According to PBE, a (10-10)-oriented surface of dihafnium sulfide (P6_3/mmc) (d_slab = 8.7 Å) (remark: doubtful: it includes the strain energy of another functional's geometry) has a specific surface energy of 2.19 J m-2.

At the PBE level, a (0 1 0)-oriented surface of intermetallic CoFe (Cmmm) (d_slab = 8.1 Å) shows a specific surface energy of 2.28 J m-2.

At the PBE level, a (1 0 0)-oriented surface of MnP-type nickel monosilicide (d_slab = 7.8 Å) shows a specific surface energy of 2.09 J m-2.

At the MACE-MPA-0 (machine-learned potential) level, a (0 1 0)-oriented surface of cobalt nickel silicide CoNiSi2 (Pmc2_1) (d_slab = 5.8 Å) shows a specific surface energy of 2.90 J m-2.

According to PBEsol, a (11-20)-oriented surface of ordered Mg0.5Cd0.5Te (P3m1) (d_slab = 6.9 Å) has a specific surface energy of 0.31 J m-2.

At the MACE-MPA-0 (machine-learned potential) level, a (1 1 0)-oriented surface of titanium niobium germanide TiNbGe4 (F222) (d_slab = 4.4 Å) shows a specific surface energy of 1.20 J m-2.

At the r2SCAN level, the (11-20) surface of Ge2SiC (P3m1) (7.0 Å film) (remark: doubtful: it includes the strain energy of another functional's geometry) shows a specific surface energy of 0.50 J m-2.

At the LDA level, a (1 0 0)-oriented surface of calcium zinc germanide CaZn2Ge2 (P4/nmm) (d_slab = 4.2 Å) (remark: doubtful: it includes the strain energy of another functional's geometry) shows a specific surface energy of 0.91 J m-2.

At the PBE+SOC level, a (1 0 0)-oriented surface of tetragonal hafnium dihydride (d_slab = 3.5 Å) shows a specific surface energy of 1.60 J m-2.

At the r2SCAN level, the (100) surface of MoP2 (C2/m) (11.1 Å film) (remark: doubtful: it includes the strain energy of another functional's geometry) shows a specific surface energy of 1.56 J m-2.

According to r2SCAN, a (10-10)-oriented surface of wurtzite magnesium oxide (d_slab = 8.6 Å) has a specific surface energy of 1.51 J m-2. As measured, MgO (Fm-3m) has a mean surface energy of 1.15 J/m² (surface enthalpy, heat of solution).

According to LAK, the (110) surface of zinc-blende CdTe (F-43m) (7.0 Å film) (remark: doubtful: it includes the strain energy of another functional's geometry) has a specific surface energy of 0.31 J m-2.

At the PBE level, a (10-10)-oriented surface of hexagonal silver oxide (P-3m1) (d_slab = 11.1 Å) shows a specific surface energy of 0.70 J m-2.

According to PET-OMat-S (machine-learned potential), a (11-20)-oriented surface of ordered Ta0.5Nb0.5N (P-6m2) (d_slab = 7.4 Å) has a specific surface energy of 2.21 J m-2.

At the PBE level, a (0001)-oriented surface of tistarite (titanium(III) oxide) (d_slab = 6.9 Å) (remark: doubtful: it includes the strain energy of another functional's geometry) shows a specific surface energy of 1.59 J m-2.

According to PBEsol, a (1 0 0)-oriented surface of MnP-type platinum monogermanide (d_slab = 11.4 Å) (remark: doubtful: it includes the strain energy of another functional's geometry) has a specific surface energy of 1.49 J m-2.

At the PET-OMAD-S (machine-learned potential) level, a (0 0 1)-oriented surface of intermetallic WMo2 (Cmcm) (d_slab = 6.7 Å) shows a specific surface energy of 3.23 J m-2.

According to r2SCAN+rVV10, a (0 0 1)-oriented surface of ytterbium silicide YbSi (Cmcm) (d_slab = 9.6 Å) (remark: doubtful: it includes the strain energy of another functional's geometry) has a specific surface energy of 1.12 J m-2.

At the r2SCAN level, a (0001)-oriented surface of α-titanium (P6_3/mmc) (d_slab = 11.5 Å) (remark: doubtful: it includes the strain energy of another functional's geometry) shows a specific surface energy of 2.22 J m-2. In experiments on Ti (P63/mmc), the mean surface energy is 1.7 J/m².

According to PBEsol, a (1 1 0)-oriented surface of copper zinc oxide CuZnO2 (Pmma) (d_slab = 6.0 Å) has a specific surface energy of 0.98 J m-2.

At the PBE level, a (1 0 0)-oriented surface of PdSeS (Pca2_1) (d_slab = 11.4 Å) (remark: doubtful: it includes the strain energy of another functional's geometry) shows a specific surface energy of 0.64 J m-2.

According to r2SCAN, a (11-20)-oriented surface of ordered In0.5Ga0.5Te (R-3m) (d_slab = 8.5 Å) has a specific surface energy of 0.18 J m-2.

According to r2SCAN+rVV10, a (1 1 0)-oriented surface of zinc blende scandium nitride (d_slab = 6.8 Å) has a specific surface energy of 1.88 J m-2.

According to SevenNet-0 (machine-learned potential), a (0001)-oriented surface of intermetallic Ag3Cd (P6_3/mmc) (d_slab = 4.8 Å) has a specific surface energy of 0.64 J m-2.

At the PW91 level, a (1 1 0)-oriented surface of titanium tantalum oxide TiTaO4 (I4_1md) (d_slab = 4.7 Å) (remark: doubtful: it includes the strain energy of another functional's geometry) shows a specific surface energy of 1.04 J m-2.

At the SevenNet-l3i5 (machine-learned potential) level, a (10-10)-oriented surface of intermetallic CoNi (R-3m) (d_slab = 3.5 Å) shows a specific surface energy of 2.22 J m-2.

According to MACE-MPA-0 (machine-learned potential), a (1 0 0)-oriented surface of manganese aluminum antimonide Mn2AlSb (P2_1) (d_slab = 9.9 Å) has a specific surface energy of 0.81 J m-2.

According to PBE+D3(BJ), a (1 0 0)-oriented surface of rubidium trisulfide (Cmc2_1) (d_slab = 7.4 Å) (remark: doubtful: it includes the strain energy of another functional's geometry) has a specific surface energy of 0.34 J m-2.

According to r2SCAN+D4, a (11-20)-oriented surface of strontium zinc nitride SrZn2N2 (P-3m1) (d_slab = 7.1 Å) (remark: doubtful: it includes the strain energy of another functional's geometry) has a specific surface energy of 1.33 J m-2.

At the PET-MAD-S 1.6 (machine-learned potential) level, a (1 0 0)-oriented surface of FeB-type titanium monosilicide (d_slab = 9.8 Å) shows a specific surface energy of 2.66 J m-2.

At the r2SCAN level, a (0 0 1)-oriented surface of cubic sodium thioantimonate (d_slab = 14.2 Å) shows a specific surface energy of 0.27 J m-2.

According to spline MEAM (force field), a (1 1 1)-oriented surface of bcc tungsten (d_slab = 5.5 Å) has a specific surface energy of 3.75 J m-2. Experimentally, W (Im-3m) has a mean surface energy of 2.9 J/m² (crystal-vapor).